Calculated properties

Compound; Space group; Method; Remark; Result
tetragonal SrCu4Ga4; I4/m; PET-OMat-S (machine-learned potential); -; "Hill-averaged shear modulus G_H 24.07 GPa; E_Hill 64.63 GPa; elastic stiffness coefficient c11 97.81 GPa; elastic stiffness coefficient c12 71.87 GPa; elastic stiffness coefficient c13 34.70 GPa; elastic stiffness coefficient c33 136.9 GPa"
Mg3DyY2ZnSi2; Amm2; PET-OMat-S (machine-learned potential); -; "Hill-averaged shear modulus G_H 43.80 GPa; E_Hill 108.2 GPa; highest phonon frequency at q = 0 for the cell used in the calculation 294.7 cm-1; Poisson's ratio (Hill) 0.235; polycrystalline P-wave velocity 5.267 km s⁻¹; isotropic aggregate V_S 3.100 km s⁻¹"
monoclinic Rh2Cu5; C2/c; PET-OMat-S (machine-learned potential); -; "Hill-averaged shear modulus G_H 51.62 GPa; E_Hill 140.5 GPa; Poisson's ratio (Hill) 0.360; polycrystalline P-wave velocity 4.900 km s⁻¹; isotropic aggregate V_S 2.289 km s⁻¹; Debye temperature from elastic constants 329.7 K"
rhombohedral Ba6Sr8Ni; R-3; MACE-MPA-0 (machine-learned potential); -; "Hill-averaged shear modulus G_H 7.00 GPa; E_Hill 17.69 GPa; elastic stiffness coefficient c11 22.68 GPa; elastic stiffness coefficient c12 7.76 GPa; elastic stiffness coefficient c13 6.86 GPa; elastic stiffness coefficient c33 24.20 GPa"
Nb3CN2; Immm; PET-OMat-S (machine-learned potential); -; "Hill-averaged shear modulus G_H 144.0 GPa; E_Hill 368.2 GPa; Poisson's ratio (Hill) 0.279; polycrystalline P-wave velocity 7.742 km s⁻¹; isotropic aggregate V_S 4.288 km s⁻¹; Debye temperature from elastic constants 634.4 K"
Ge3SnPb4; Cm; SevenNet-l3i5 (machine-learned potential); doubtful: it relaxed to a cell whose proportions differ from the given one's by over 8%; "Hill-averaged shear modulus G_H 3.24 GPa; E_Hill 9.45 GPa; highest phonon frequency at q = 0 for the cell used in the calculation 207.8 cm-1; mixing energy relative to Ge3Sn5 and Ge3Pb5 in the Fmm2 structure 18.98 meV atom⁻¹; Poisson's ratio (Hill) 0.458; polycrystalline P-wave velocity 2.450 km s⁻¹"
tetragonal YMnGe; P4/nmm; r2SCAN; doubtful; "Hill-averaged shear modulus G_H 62.74 GPa; E_Hill 150.7 GPa; elastic stiffness coefficient c11 153.0 GPa; elastic stiffness coefficient c12 61.84 GPa; elastic stiffness coefficient c13 40.21 GPa; elastic stiffness coefficient c33 166.6 GPa"
tetragonal BaGe3; I4/mmm; MACE-MPA-0 (machine-learned potential); -; "Hill-averaged shear modulus G_H 21.73 GPa; E_Hill 56.23 GPa; elastic stiffness coefficient c11 82.36 GPa; elastic stiffness coefficient c12 26.09 GPa; elastic stiffness coefficient c13 28.56 GPa; elastic stiffness coefficient c33 77.63 GPa"
In4PAsBiSb; Pm; optPBE-vdW; -; "Hill-averaged shear modulus G_H 17.90 GPa; E_Hill 46.69 GPa; highest phonon frequency at q = 0 for the cell used in the calculation 252.9 cm-1; mixing energy relative to In4PAsSb2 and In4PAsBi2 in the Amm2 structure 1.896 meV atom⁻¹; Poisson's ratio (Hill) 0.304; polycrystalline P-wave velocity 3.377 km s⁻¹"
tetragonal TiVO4; I4_1md; SevenNet-l3i5 (machine-learned potential); -; "Hill-averaged shear modulus G_H 90.91 GPa; E_Hill 240.2 GPa; highest phonon frequency at q = 0 for the cell used in the calculation 765.5 cm-1; mixing energy relative to VO2 and TiO2 in the Pnnm structure 1.251 meV atom⁻¹; Poisson's ratio (Hill) 0.321; polycrystalline P-wave velocity 8.966 km s⁻¹"
cubic TiCu5; F-43m; SevenNet-l3i5 (machine-learned potential); -; "Hill-averaged shear modulus G_H 51.91 GPa; E_Hill 140.7 GPa; elastic stiffness coefficient c11 215.5 GPa; elastic stiffness coefficient c12 135.6 GPa; elastic stiffness coefficient c44 61.88 GPa; Poisson's ratio (Hill) 0.355"
Zr7TaCo2Ni2; Cmm2; MACE-MPA-0 (machine-learned potential); -; "Hill-averaged shear modulus G_H 34.78 GPa; E_Hill 95.91 GPa; highest phonon frequency at q = 0 for the cell used in the calculation 190.8 cm-1; mixing energy relative to Ta4CoNi and Zr4CoNi in the Cmme structure 11.27 meV atom⁻¹; Poisson's ratio (Hill) 0.379; polycrystalline P-wave velocity 4.701 km s⁻¹"